Computed values

crystal  space group  case  functional  result
monoclinic ordered Mg0.5Hg0.5Se  Cm  (010) surface plane, thickness t = 8.6 Å  DFT-r2SCAN  surface energy 0.34 J/m²
Hf2NbWC4  C2/m  -  DFT-HSE06  calculated band gap 0.00 eV
RbScS2  -  (11-20) thin film, roughly 10 angstroms thick  HISS  ionization potential 5.11 eV
tetragonal Sr2ScO3Cl  P4/nmm  (100) surface plane, thickness t = 8.1 Å  DFT-PBEsol  ionization potential 4.98 eV